formula & symmetry & method & remark & energy of mixing from KTl2F7 and KIn2F7 in the Cmmm structure [meV/atom] \\
\hline
KTlInF7 & Amm2 & r²SCAN & doubtful: the cell and its end members may not have kept one structure & 4.792 \\